Task: estimate the rev-vdW-DF2 result for NiPt3O8 in P-3m1, No. 164.
Answer: formation energy per atom -0.65 eV/atom

Q: What does r²SCAN+D4 give for the (110) surface of CsAlSe2 in Ama2 (11.0 Å film) (remark: doubtful: the cells may differ in a second way, such as a distortion that only some of them made, so their differences needn't come from the stated change)?
A: The valence band maximum below the vacuum level is 5.31 eV.

Q: What does GGA-PBEsol give for a (100)-oriented surface of GaAl2N3 in C2/m, No. 12 (6.2 Å thick)?
A: The surface energy γ is 1.28 J m⁻².

Q: What does HISS give for the (100) surface of BaCoO3 in Cmcm (8.5 Å film) (remark: doubtful: it includes the strain energy of another functional's geometry)?
A: The surface energy γ is 0.69 J m⁻².

Q: What does r²SCAN give for a Cd-on-Ag substitution (site 1 of 2) in Ag6InSb in P-6m2, No. 187 (on 1 of 18 sublattice sites)?
A: The unit cell dimension a is 6.093 Å, the c is 4.762 Å, the ⟨d_NN⟩ (dopant site, 12-fold coordination) is 3.034 Å and the relative change in volume per atom is 1.054 %.

Task: estimate the r²SCAN result for a (001)-oriented surface of Sc2ZnN in Cmcm, No. 63 (8.8 Å thick).
Answer: electronic DOS in a window of about ±0.2 eV centered on the Fermi energy 0.691 states/eV per atom

Q: What does GGA-PBEsol give for an Ir-on-Pt substitution in BaPt2Zn4 in P42/mnm, No. 136 (on 1 of 8 sublattice sites)?
A: The substitution energy E_sub is 1.15 eV.

Q: What does GGA-PBEsol give for FePt3Au2 in C2/m, No. 12?
A: The total magnetic moment per atom is 0.63 μ_B/atom.